Formula & Symmetry & System & Theory & Remark & Result \\
\hline
HfC & Fm-3m, No. 225 & ruthenium hopping between interstitial positions & r2SCAN meta-GGA & - & net Bader charge of the Ru atom in the transition state 0.00 e; Ru magnetic moment at the saddle point 0 μ_B; transition-state relaxation volume 24.0 Å3; minimum Ru-C distance at the transition state 1.94 Å; minimum Ru-Hf distance at the transition state 2.14 Å \\
bare Mo(110) & - & Ru atom (bonded to 7 C, and to 3 Mo of the surface) of intact adsorbed (2,4-dimethylpentadienyl)(ethylcyclopentadienyl)ruthenium, coverage 0.89 per nm² & r2SCAN on r2SCAN+rVV10 geometries & partly dissociated, with a bond stretched by over 18% & ground-state q_Bader(Ru) 0.03 e; Bader charge on core-ionised Ru, counting the hole's positive charge -0.20 e; Bader electron gain ΔN of the adsorbate in response to core ionization (overestimates the transferred charge) 1.02 \\
ScAl & Pm-3m, No. 221 & vacancy-mediated migration of ruthenium, starting from Ru_Sc + V_Sc, lowest-energy pair with Ru moved to the Al site & r2SCAN meta-GGA & - & net Bader charge of the Ru atom in the transition state -2.88 e; Ru magnetic moment at the saddle point 0 μ_B; transition-state relaxation volume -9.6 Å3; minimum Ru-Al distance at the transition state 2.58 Å; minimum Ru-Sc distance at the transition state 2.65 Å \\
TaN & P-6m2, No. 187 & cleavage along a (10-10) plane doped with Ru at Ta sites, WC-type structure, 2.95 Ru per nm² or 1 per 4 primitive cells of the plane, neutral cell, cut between atomic planes 1.70 Å apart, with N outermost on one side and Ta on the other, with Ru in the crystal before cleaving & r2SCAN meta-GGA & r2SCAN probably overstates the clean faces' magnetism & net Bader charge of ruthenium 0.35 e; d_min(Ru-N) 2.156 Å; elongation along the sheet normal 0.00 Å \\
bare Ru(0001) surface & - & surface Ru atom (bonded to 9 Ru, and to C of the adsorbate; 0.1 Å above the adsorbate-free surface's top heavy atom) beside intact adsorbed Co(CO)3(NO), at a coverage of 0.99/nm² & r2SCAN on r2SCAN+rVV10 geometries & partly dissociated, with a bond stretched by over 18% & ground-state q_Bader(Ru) 0.11 e; Bader charge on core-ionised Ru, counting the hole's positive charge -0.18 e \\
amorphous SiO2 layer between (0001)-oriented ruthenium electrodes with an additional 1.1 oxygen atoms per square nanometre & - & Ru atom (bonded to 1 O at 1.93 Å and 9 Ru at 2.55 to 2.75 Å; bonded to the added O; 4.1 Å into the electrode from the electrode's other outer plane) at interstitial O (3.5 Å into the electrode from the electrode's outer plane) in a stack & r2SCAN meta-GGA & one small model of the interface & q_Bader(Ru) in the ground state 0.25 e \\
added Ru atom in a-Y2O3 & - & charge state 0, averaged over cells & r2SCAN meta-GGA & a learned potential made the glass & q_Bader(Ru) at the starting point of migration 0.08 e; total magnetisation at the starting point of the migration path 0.0 μ_B; nearest-neighbour distance of Ru in the initial state of migration 2.08 Å; lattice strain energy of the amorphous network before the migration jump -0.99 eV \\
OsAl & Pm-3m, No. 221 & aluminum-site ruthenium (RuAl) & r2SCAN meta-GGA & - & net Bader charge of ruthenium 0.23 e; μ(Ru) 1.45 μ_B; defect relaxation volume 2.5 Å3; d_min(Ru-Os) 2.61 Å; d_min(Ru-Al) 3.00 Å \\